Simulation summary

According to r2SCAN, monoclinic Ba₃MoO₆ in C2/m, #12 (+1.5% biaxial strain in the (001) plane) has a mean atomic volume of 17.1 Å³ per atom.
According to r2SCAN, monoclinic LaAlSeS in Pm, #6 (+0.8% biaxial strain in the (001) plane) has a total energy per atom referenced to zero strain of 1.194 meV per atom and a mean in-plane stress σ∥ (positive = tensile) of 0.976 GPa.
According to HSE06, hexagonal CoNi₅ in P6̄2m, #189 (on the lattice of CoPd5) has a calculated electronic band gap of 0.00 eV.
At the LDA level, trigonal CsHgInBr₆ in P312, #149 shows an average electron effective mass of 0.40 m0.
At the PBEsol level, cubic Sc₃ZnO in Pm3̄m, #221 shows a directionally averaged bare plasma frequency of 3.047 eV, a directionally averaged resistivity–mean free path product of 19.66 10⁻¹⁶ Ω m², an isotropic Poisson ratio (VRH) of 0.202, a longitudinal acoustic velocity (polycrystalline average) of 7.004 km/s, an isotropic aggregate VS of 4.281 km/s and an elastic Debye temperature θD of 558.1 K.
According to PBEsol, rhombohedral CdHg₂Zn₂S₅ in R3m, #160 (remark: without LO-TO splitting) has a highest phonon wavenumber at q = 0 (without LO–TO splitting) of 329 1/cm.
According to r2SCAN, tetragonal La₂InTe in P4/mmm, #123 has a heat of formation of -1.17 eV/atom.
According to r2SCAN, monoclinic KLa₂NbO₆ in C2/m, #12 (+2% biaxial strain in the (001) plane) (remark: without LO-TO splitting) has a highest phonon wavenumber at q = 0 (without LO–TO splitting) of 789 1/cm.
According to HISS, In2Ga2N3Sb in Pm has a calculated electronic band gap of 0.00 eV.
At the PBEsol level, tetragonal WRu₃Al₂ in P4/mmm, #123 (+1% biaxial strain in the (100) plane) shows a mean atomic volume of 13.8 Å³ per atom.
At the r2SCAN level, rhombohedral ScCuS₂ in R3̄m, #166 shows a lowest zone-center optical phonon frequency (negative if imaginary) of 77.32 1/cm.
According to WC, tetragonal AgAuSn in I4mm, #107 (remark: doubtful: it includes the strain energy of another functional's geometry) has a total energy with respect to the F4̄3m structure of -8.80 meV per atom.